First-principles data

Crystal & Symmetry & Case & Functional & Result \\
\hline
MnFe$_2$Ni$_9$ intermetallic & No. 164 & (0001) facet, film 6.1 angstroms in thickness & MACE-MPA-0 (machine-learned potential) & surface formation energy 2.38 J/m2 \\
Pt2GaSb & Pmn21 & (100) surface, 7.6 Å film & PBEsol & average nearest-neighbour interatomic distance 2.506 Å; slab thickness between the outermost nuclei 6.375 Å; minimum nearest-neighbour distance 2.458 Å \\
SiGe & No. 164 & neutral germanium-on-silicon antisite defect ($\mathrm{Ge_{Si}}$), 36-atom simulation cell, Si-rich chemical potentials & SevenNet-0 (machine-learned potential) & E$_{form}$ 0.01 eV \\
titanium palladium silicide (TiPdSi) & No. 216 & (110) facet, film 6.2 angstroms in thickness & PBEsol & computed VBM–CBM gap 0.00 eV \\